DFT results

When ReSc2Si2 [Immm, No. 71] is calculated with DFT-r2SCAN, the bulk modulus B is 143 GPa.
When Ga3Ca3Ge2SbO14 [P321, No. 150] is calculated with G0W0 with spin-orbit coupling, the calculated bandgap energy is 5.9 eV.
We ran DFT-r2SCAN on La2Y5Hf6N15 [Cm] and found that its shear modulus is 105 GPa and its elastic modulus is 266 GPa.
We ran DFT-r2SCAN on VSbO5 [P212121] and found that its shear modulus is 34 GPa and its elastic modulus is 86 GPa.
We ran DFT-r2SCAN on the (0001) surface of Zr12PtC8Bi8 [R-3m, No. 166] and found that its γ_surf is 0.4 J/m2.
We ran the study of a defect (r²SCAN, against HSE06's band edges) on a H interstitial defect in Ta2ZrO7 [Pnna, No. 52] and found that its formation energy of the defect with the Fermi level at mid-gap, under growth conditions that favour it is -0.19 eV.
When Zr3Sb [Cmcm, No. 63] is calculated with DFT-r2SCAN, the cell volume per atom is 23 Å3/atom.
When Mg2ZrRh2 [I4/mmm] is calculated with DFT-r2SCAN, the shear modulus is 54 GPa and the elastic modulus is 136 GPa.